formula & symmetry & system & method & remark & result \\
\hline
triclinic SrFe$_{2}$P$_{4}$O$_{14}$ & P$\bar{1}$ & neutral Fe vacancy (site 2 of 2), 42-atom cell & DFT (r2SCAN) & not the ground state & net spin magnetisation per cell 12 μB; highest spin magnetic moment among all atomic sites 3.880 μB \\
rhombohedral MgPbSSe & R3m & Cl substituting for Se, 25% Cl & PW91 & doubtful & net spin magnetisation per cell 0.234 μB; highest spin magnetic moment among all atomic sites 0.020 μB \\
galena (PbS) & Fm$\bar{3}$m & In substituting for Pb, 6.25% In & DFT-PBE & doubtful & net spin magnetisation per cell 0.496 μB; highest spin magnetic moment among all atomic sites 0.127 μB \\
tetragonal ordered In$_{0.5}$Al$_{0.5}$P & P$\bar{4}$m2 & Pb substituting for In, 1 in 8 & revPBE & - & net spin magnetisation per cell 0.925 μB; highest spin magnetic moment among all atomic sites 0.096 μB \\
sodalite-type MgO & - & neutral H interstitial, 24-atom cell & mBJ & doubtful & net spin magnetisation per cell 1 μB \\
cubic ordered Al$_{0.75}$In$_{0.25}$N & P$\bar{4}$3m & C substituting for N, 1 in 16 & DFT-PBEsol & - & net spin magnetisation per cell 1 μB; highest spin magnetic moment among all atomic sites 0.255 μB \\
WSeTe & - & Sb substituting for W in a sheet, 1 in 12 & r2SCAN+D3(BJ)-ATM & doubtful & net spin magnetisation per cell 1 μB \\
tetragonal Ga$_{2}$S$_{2}$Te & I4$_{1}$md & Zn substituting for Ga, 25% Zn & DFT-PBEsol & doubtful: the moment doesn't fit the electron count, so bands are partly filled on this k-mesh & net spin magnetisation per cell 0.783 μB; highest spin magnetic moment among all atomic sites 0.171 μB \\
beta-Si$_{3}$N$_{4}$ & - & C substituting for N (site 2 of 2), 1 in 16 & DFT-PBEsol & - & net spin magnetisation per cell 1 μB; highest spin magnetic moment among all atomic sites 0.227 μB \\
rhombohedral ordered Ge$_{1.5}$Si$_{1.5}$N$_{4}$ & R3 & neutral N vacancy (next to 3 Ge), 28-atom cell & DFT-PBEsol & - & net spin magnetisation per cell 0.927 μB; highest spin magnetic moment among all atomic sites 0.043 μB \\
cubic ordered Ge$_{0.125}$Si$_{0.875}$ & P$\bar{4}$3m & neutral Si self-interstitial, 32-atom cell & DFT-PBEsol & doubtful & net spin magnetisation per cell 0.111 μB; highest spin magnetic moment among all atomic sites 0.011 μB \\
GaS & - & neutral Ga vacancy in a sheet, 36-atom cell & DFT-PBE & doubtful & net spin magnetisation per cell 1 μB \\
monoclinic MgZn$_{5}$O$_{6}$ & Cm & Fe substituting for Zn (site 3 of 5), 20% Fe & rSCAN & doubtful: the moment doesn't fit the electron count, so bands are partly filled on this k-mesh & net spin magnetisation per cell 4.15 μB; highest spin magnetic moment among all atomic sites 3.624 μB \\
rhombohedral RbLuO$_{2}$ & R$\bar{3}$m & neutral Lu vacancy, 28-atom cell & DFT-PBE & - & net spin magnetisation per cell 3 μB; highest spin magnetic moment among all atomic sites 0.240 μB \\
trigonal ordered Ge$_{0.75}$Sn$_{0.25}$ & P$\bar{3}$m1 & Mn substituting for Sn, 1 in 8 & DFT-PBEsol & doubtful: the moment doesn't fit the electron count, so bands are partly filled on this k-mesh & net spin magnetisation per cell 4.107 μB; highest spin magnetic moment among all atomic sites 3.405 μB \\
rock-salt CsF & - & neutral F vacancy, 32-atom cell & DFT-PBE & - & net spin magnetisation per cell 1 μB; highest spin magnetic moment among all atomic sites 0.018 μB \\